Calculated properties

lanthanum iron silicide LaFe2Si2 (I4/mmm) / r²SCAN (remark: doubtful: it includes the strain energy of another functional's geometry) / formation energy: -0.43 eV per atom
barium manganese chromium oxide Ba2MnCrO6 (P4/mmm) / PBE / formation energy: -2.21 eV per atom
platinum mercury selenide Pt2HgSe3 (P-3m1) / PBE (remark: doubtful: it includes the strain energy of another functional's geometry) / formation energy: -0.36 eV per atom
ordered AlP0.5As0.5 (Pmn21) / PET-OMat-S (machine-learned potential) / formation energy: -0.55 eV per atom
Li3CrS4 (P-43m) / LDA / formation energy: -0.95 eV per atom
gadolinia (P-4m2) / PBEsol / formation energy: -3.33 eV per atom [experiment: Gd2O3 (body-centred cubic, Ia-3): formation enthalpy -433.9 kcal/mol (298.15 K)]
Tm2FeSi2 (C2/m) / PBE / formation energy: -0.73 eV per atom
Ni4Au5Sn3 (P3m1) / PBEsol / formation energy: -0.03 eV per atom